DFT results

- Co₂Ni₃Cu (P-3m1, #164): r2SCAN avg. Bader charge (Co) 0.11 e, avg. Bader charge (Ni) -0.07 e, avg. Bader charge (Cu) -0.02 e
- La5CrPb3 (P-62m): r2SCAN avg. Bader charge (La) 1.17 e, avg. Bader charge (Cr) -0.63 e, avg. Bader charge (Pb) -1.74 e
- Ca₇Sb₃N₂ (Cmmm, #65): r2SCAN avg. Bader charge (Ca) 1.38 e, avg. Bader charge (Sb) -1.89 e, avg. Bader charge (N) -2.01 e
- Co₂OF₃ (Cmcm, #63): r2SCAN+U avg. Bader charge (Co) 1.67 e, avg. Bader charge (O) -1.05 e, avg. Bader charge (F) -0.76 e
- YPd₂Ag (Fm-3m, #225): r2SCAN avg. Bader charge (Y) 1.77 e, avg. Bader charge (Pd) -0.76 e, avg. Bader charge (Ag) -0.24 e
- Li5IrO6 (C2/m): r2SCAN avg. Bader charge (Li) 0.90 e, avg. Bader charge (Ir) 2.39 e, avg. Bader charge (O) -1.15 e
- Mg₂VPd₈ (C2/m, #12): r2SCAN avg. Bader charge (Mg) 1.59 e, avg. Bader charge (V) 1.28 e, avg. Bader charge (Pd) -0.56 e
- Mg3Ru2Ga3 (P-62m): r2SCAN avg. Bader charge (Mg) 1.40 e, avg. Bader charge (Ru) -1.20 e, avg. Bader charge (Ga) -0.48 e
- La₆Ru₂PdBr₃ (C2/m, #12): r2SCAN+rVV10 avg. Bader charge (La) 1.33 e, avg. Bader charge (Ru) -1.88 e, avg. Bader charge (Pd) -1.66 e, avg. Bader charge (Br) -0.85 e
- K2Tl2Te2Se (C2/m): r2SCAN+rVV10 avg. Bader charge (K) 0.81 e, avg. Bader charge (Tl) 0.42 e, avg. Bader charge (Te) -0.79 e, avg. Bader charge (Se) -0.89 e
- CaLaRh₄In₂ (P-6m2, #187): r2SCAN avg. Bader charge (Ca) 1.39 e, avg. Bader charge (La) 1.41 e, avg. Bader charge (Rh) -0.84 e, avg. Bader charge (In) 0.29 e
- C₅H₈N₂O₄S (P2₁/c, #14): r2SCAN+rVV10 avg. Bader charge (C) 0.32 e, avg. Bader charge (H) 0.33 e, avg. Bader charge (O) -1.40 e, avg. Bader charge (N) -1.35 e, avg. Bader charge (S) 4.04 e